Calculated properties

cubic gallium vanadate (space group F4̄3m) | GGA-PBEsol | computed lowest direct band-gap energy E_dir 3.857 eV
orthorhombic Li₂TiSe₃ (lithium titanium selenide) (space group Imm2) | r²SCAN (remark: doubtful) | me* 1.71 m_e
triclinic SrLiAuGeS₂Se₂ (space group P1) | r²SCAN | E_form -1.1 eV/atom
AuCOBr (space group Pmmn) | LDA (remark: doubtful: it relaxed to a cell whose proportions differ from the given one's by over 8%) | average volume per atom 21 Å³ per atom
tetragonal intermetallic CrNi₅ (space group P4/mmm) | MEAM (force field) (remark: without LO-TO splitting) | top zone-centre optical mode 309 cm-1
monoclinic Sc₂Hf₂O₇ (scandium hafnium oxide) (space group C2/m) | GGA-PBEsol | average volume per atom 14 Å³ per atom
RbIrS2 (space group R-3m) | HSE | computed bandgap energy 2.3 eV
triclinic GaB₄As₃PSb (space group P1) | B1WC | computed bandgap energy 1.7 eV